Calculations on the ionizing electron–Sb(SiH3)2 collision in the gas phase that yields the Sb(SiH3) cation, a neutral SiH3 fragment and 2 free electrons with B2GP-PLYP-D3(BJ)//ωB97X-D3(BJ) (remark: not checked against measurements) yield a thermodynamic threshold (T = 0 K) of 10.56 eV. With PBE0-D3(BJ)//ωB97X-D3(BJ), we obtain for the gas-phase dissociative ionization e⁻ + SiH2(OMe)2 → SiH(OMe)2 + H⁺ + 2 e⁻ (remark: not checked against measurements) a thermodynamic threshold (T = 0 K) of 17.45 eV. Calculations on the gas-phase ion-pair formation e⁻ + Hf(NMe2)2(OH) → Hf(NMe2)2⁺ + OH⁻ + e⁻ with B2GP-PLYP-D3(BJ)//ωB97X-D3(BJ) (remark: not checked against measurements) yield a thermodynamic threshold (T = 0 K) of 9.42 eV. Calculations on the gas-phase ion-pair formation e⁻ + ScMe3 → ScMe2⁺ + CH3⁻ + e⁻ with PBE0-D3(BJ)//ωB97X-D3(BJ) (remark: not checked against measurements) yield a thermodynamic threshold (T = 0 K) of 8.89 eV. Calculations on the gas-phase dissociative ionization e⁻ + SiPhF3 → SiPhF2 + F⁺ + 2 e⁻ with r2SCAN-D4//ωB97X-D3(BJ) (remark: not checked against measurements) yield a thermodynamic threshold (T = 0 K) of 24.35 eV. Calculations on the loss of I⁻ from CFI3 on gas-phase electron attachment to leave neutral CFI2 with CCSD(T)//ωB97X-D3(BJ) (remark: not checked against measurements) yield a thermodynamic threshold (T = 0 K) of -1.15 eV. Calculations on the gas-phase electron–AlOF2 collision process yielding the AlOF⁺ fragment ion, a neutral F atom and 2 free electrons with CCSD(T)//ωB97X-D3(BJ) (remark: not checked against measurements) yield a thermodynamic threshold (T = 0 K) of 15.29 eV. Calculations on the gas-phase dissociative ionization e⁻ + AlMe(nPr) → Al(nPr)⁺ + CH3 + 2 e⁻ with PBE0-D3(BJ)//ωB97X-D3(BJ) (remark: not checked against measurements) yield a thermodynamic threshold (T = 0 K) of 9.18 eV. Calculations on the gas-phase dissociative ionization e⁻ + HfCl3(NH2) → HfCl2(NH2) + Cl⁺ + 2 e⁻ with CCSD(T)//ωB97X-D3(BJ) (remark: not checked against measurements) yield a thermodynamic threshold (T = 0 K) of 18.14 eV. Calculations on the gas-phase dissociative ionization e⁻ + ZnMe(NEtMe) → ZnMe⁺ + NEtMe + 2 e⁻ with B2GP-PLYP-D3(BJ)//ωB97X-D3(BJ) (remark: not checked against measurements) yield a thermodynamic threshold (T = 0 K) of 10.26 eV. With ωB97M-V//ωB97X-D3(BJ), we obtain for the gas-phase dissociative ionization e⁻ + SiMe2(OSiMe3) → SiMe2⁺ + OSiMe3 + 2 e⁻ (remark: not checked against measurements) a thermodynamic threshold (T = 0 K) of 12.15 eV. Calculations on dissociative electron capture by gaseous GaH(NH2)2 to give Ga(NH2)2⁻ and atomic hydrogen with r2SCAN-D4//ωB97X-D3(BJ) (remark: not checked against measurements) yield a thermodynamic threshold (T = 0 K) of 2.07 eV. Calculations on the gas-phase dissociative electron attachment e⁻ + MoCp(allyl)(CO)2 → Mo(allyl)(CO)2 + Cp⁻ with B2GP-PLYP-D3(BJ)//ωB97X-D3(BJ) (remark: not checked against measurements; a ground state's spin is unsure) yield a thermodynamic threshold (T = 0 K) of 3.35 eV. With r2SCAN-D4//ωB97X-D3(BJ), we obtain for the gas-phase dissociative ionization e⁻ + AlCl2(OEt) → AlCl2 + OEt⁺ (rearranged) + 2 e⁻ (remark: not checked against measurements) a thermodynamic threshold (T = 0 K) of 10.96 eV. Calculations on the gas-phase dissociative ionization e⁻ + SiH2(vinyl) → SiH(vinyl)⁺ + H + 2 e⁻ with ωB97M-V//ωB97X-D3(BJ) (remark: not checked against measurements) yield a thermodynamic threshold (T = 0 K) of 10.94 eV. Calculations on the gas-phase dissociative ionization e⁻ + GaMe3(NMe3) → GaMe3⁺ + NMe3 + 2 e⁻ with ωB97M-V//ωB97X-D3(BJ) (remark: not checked against measurements) yield a thermodynamic threshold (T = 0 K) of 9.45 eV. Calculations on the loss of Br⁻ from HfBr3 on gas-phase electron attachment to leave neutral HfBr2 with ωB97M-V//ωB97X-D3(BJ) (remark: not checked against measurements; spin-contaminated) yield a thermodynamic threshold (T = 0 K) of 1.05 eV. With r2SCAN-D4//ωB97X-D3(BJ), we obtain for the gas-phase reaction e + AgO → Ag⁺ + O + 2e (remark: not checked against measurements) a thermodynamic threshold (T = 0 K) of 9.98 eV. Calculations on dissociative electron capture by gaseous CHF2CF2CHF2 to give CHF2CFCHF2⁻ and atomic fluorine (parent molecule: 1,1,2,2,3,3-hexafluoropropane) with PBE0-D3(BJ)//ωB97X-D3(BJ) (remark: not checked against measurements) yield a thermodynamic threshold (T = 0 K) of 2.96 eV. With r2SCAN-D4//ωB97X-D3(BJ), we obtain for the gas-phase dissociative electron attachment e⁻ + tBuOH → CH3C(CH2)(CH3)OH + H⁻ (parent molecule: tert-butanol) (remark: not checked against measurements) a thermodynamic threshold (T = 0 K) of 3.44 eV. Calculations on H⁻ formation from gaseous CHClBr by electron-induced ion-pair dissociation, leaving CClBr⁺ with PBE0-D3(BJ)//ωB97X-D3(BJ) (remark: not checked against measurements) yield a thermodynamic threshold (T = 0 K) of 12.01 eV. Calculations on the gas-phase dissociative ionization e⁻ + HfCl4(NMe3) → HfCl4⁺ + NMe3 + 2 e⁻ with r2SCAN-D4//ωB97X-D3(BJ) (remark: not checked against measurements) yield a thermodynamic threshold (T = 0 K) of 12.19 eV. With ωB97M-V//ωB97X-D3(BJ), we obtain for ion-pair production in the gas phase (e + SbH2(NCO) → SbH2⁺ + NCO⁻ + e) (remark: not checked against measurements) a thermodynamic threshold (T = 0 K) of 8.28 eV. Calculations on e + Rh(OAc) → Rh+ + OAc- + e (ion-pair production, gas phase) with ωB97M-V//ωB97X-D3(BJ) (remark: not checked against measurements; an atom's spin-orbit lowering may be too small) yield a thermodynamic threshold (T = 0 K) of 7.73 eV.